Task: estimate the PBEsol result for Mg2HgTe3 in I-4m2, #119.
Answer: m_e* 0.11 m0

Q: What does r2SCAN give for a 2D sheet of BiSb5Se2Te7?
A: The m_e* is 0.13 m0.

Task: estimate the PBE result for LaPb2NbO6 in Pmm2, #25.
Answer: m_e* 0.42 m0

Task: estimate the PBE result for 21R-silicon carbide in R3m, #160.
Answer: m_e* 0.52 m0
Experimentally, SiC (α, wurtzite, P63mc) has an electron mass of 0.6 m_e.

Task: estimate the PBE result for ordered Ga0.25Al0.75As0.75Sb0.25 in Ima2, #46.
Answer: m_e* 0.14 m0

Q: What does revTPSS give for SnSi5 in Imm2, #44 (remark: doubtful: the gap is so narrow that the bands may be inverted)?
A: The m_e* is 0.26 m0.

Task: estimate the r2SCAN result for SrPbTi2O6 in Pmm2, #25 ([001], [100] shear strain component = +1.5%) (remark: doubtful).
Answer: m_e* 0.76 m0

Task: estimate the r2SCAN result for LuScSi2O7 in C2, #5 (+1.2% (100) biaxial strain).
Answer: m_e* 2.27 m0

Q: What does LDA give for Janus SnSSe (+0.5% (0001) biaxial strain)?
A: The m_e* is 0.29 m0.

Task: estimate the LDA result for YSc2InN4 in I-4m2, #119.
Answer: m_e* 0.26 m0

Q: What does RPBE+D3 give for LiCl in P63/mmc?
A: The m_e* is 0.49 m0.

Q: What does PBEsol give for MgSnZn2O4 in P-42m, #111 (ε_[001] = +1.6%, uniaxial) (remark: doubtful)?
A: The m_e* is 0.41 m0.

Task: estimate the PBEsol result for tantalum pentoxide (Ta2O5) in Pmmn, #59.
Answer: m_e* 0.44 m0

Q: What does WC give for Cs4BiTaCl12 in R-3m, #166 (+0.5% (0001) biaxial strain) (remark: doubtful)?
A: The m_e* is 4.32 m0.

Task: estimate the PBEsol result for tin dioxide (SnO2) in C2, #5 (+2% (001) biaxial strain).
Answer: m_e* 0.55 m0
Measurements on unstrained SnO2 (P42/mnm) find an electron mass of 0.3 m_e (density-of-states).

Task: estimate the r2SCAN result for Rb2HgF4 in I4/mmm (at 0.5 GPa).
Answer: m_e* 0.62 m0

Q: What does PBEsol+U give for MgPbHfTiO6 in F-43m, #216?
A: The m_e* is 0.45 m0.

Q: What does r2SCAN+D4 give for Zn2NBr in P3m1, #156?
A: The m_e* is 0.11 m0.

Q: What does optB88-vdW give for Al3B5N8 in Imm2 (at 1.5 GPa)?
A: The m_e* is 0.87 m0.

Task: estimate the LDA result for Se3Cl2 in P2_1/c, #14 (remark: doubtful).
Answer: m_e* 0.81 m0

Task: estimate the PBEsol result for LiScAs2O7 in C2, #5 (ε_[100] = -1.2%, uniaxial).
Answer: m_e* 0.58 m0

Q: What does PBE+D3(BJ) give for CaSbSe3 in R-3, #148?
A: The m_e* is 0.61 m0.

Task: estimate the r2SCAN result for Na3NbS4 in I-43m.
Answer: m_e* 1.16 m0

Task: estimate the PBE result for InAl3As4 in P-43m (+0.75% uniaxial strain along [001]).
Answer: m_e* 0.08 m0